Calculated properties

r2SCAN+rVV10 run on substrate-free ZrO2 film 5 cation layers thick, cut parallel to the (011) plane of the antipolar Pbca crystal, 10.1 x 5.3 x 5.1 Å reference cell for hkl, uncovered surfaces (remark: not checked against measurements) finished: surface energy (mean of both faces) = 1.94 J/m², energy relative to the bulk monoclinic (P21/c) phase = 911.0 meV per cation, energy of the crystal that it was cut from relative to the bulk monoclinic (P21/c) phase = 21.0 meV per cation, magnitude of the difference between its faces' vacuum levels = 0.01 eV
transition-state theory on optB88-vdW//r2SCAN+rVV10 run on amorphous HfO2 with 6.7 OH per nm², reaction O-H* + HfCp(NMe2)3 → O-Hf(C5H5)(NMe2)2* + HNMe2 (HfCp(NMe2)3 = (cyclopentadienyl)tris(dimethylamido)hafnium) at a full inhibitor layer of pyrrole (bound by pyrrole + OH* → C4H4N* + H2O; 3.3 per nm²), 1.19 nm² cell, gas at 10 Pa (remark: not checked against measurements; one patch of a glass that a learned potential made; with estimated vibrations) finished: log10 of the rate constant of the reaction from the adsorbed state in s⁻¹ (250 °C) = -6.8
optB88-vdW//rev-vdW-DF2 run on Ru(C2H5)Cp(CO)2 adsorbed on Ru(0001) precovered with 5.0 C2H5 per nm², slab cell with a surface area of 1.59 nm² (remark: the same calculation in rev-vdW-DF2 missed its lab check on clean surfaces; the layer rearranges into a higher form than its reference, and a lower one may exist; the search may have missed a lower arrangement of the layer; it binds differently on the clean surface) finished: change in adsorption energy from the clean surface (positive if weaker) = 1.28 eV
detailed balance with unit sticking on r2SCAN+rVV10//rev-vdW-DF2 run on SiCl(CH3)3 on the (110) surface of tungsten (remark: the same calculation in rev-vdW-DF2 missed its lab check on binding energies) finished: log10 of the desorption rate constant in s⁻¹ (200 °C) = 8.0, log10 of the desorption rate constant in s⁻¹ (300 °C) = 9.3, log10 of the desorption rate constant in s⁻¹ (400 °C) = 10.2
rev-vdW-DF2 run on single Ru adatom on bare wurtzite ZnO(10-10) (remark: the same calculation in r2SCAN+rVV10 missed its lab check on barriers; the adatom is metastable, as it's lower once it enters or rearranges the surface; it may sink or react before it hops; assumes that the spin changes freely along the path; functionals disagree on its spin) finished: hopping diffusion barrier in the easiest direction = 0.107 eV, hopping diffusion barrier in the second easiest direction = 1.251 eV
HSE06 run on bixbyite Dy2O3, point defect Mo(i), chemical potentials referenced to the elemental phases (remark: a lower state may be missing; an unsure finite-size correction; a hybrid suits this metal reservoir poorly; the guest's 4f shell is frozen; not checked against measurements) finished: formation energy with Fermi level at valence band top (charge +6) = -8.07 eV
HSE06 run on ordered In0.125Al0.875N (Cm, no. 8), point defect C(i), atomically ordered alloy (remark: a lower state may be missing; the host's gap may be too narrow; this method missed its lab check) finished: transition level above valence band (0/-1) = 3.66 eV, transition level below conduction band (0/-1) = 0.89 eV, transition level above valence band (-1/-2) = 4.01 eV, transition level below conduction band (-1/-2) = 0.54 eV
HSE06 on r2SCAN+rVV10 geometries run on P21/c monoclinic phase of HfO2 with Sc dopants at 6.25% of cation sites and charge-neutralizing O vacancies at 1.56% of sites, polar-phase (001) in-plane lattice, ε∥ = -2%, this phase in its lowest-energy epitaxial orientation, single quasirandom Hf30Sc2O63 supercell (remark: not checked against measurements) finished: calculated band gap (counting any defect levels) = 5.27 eV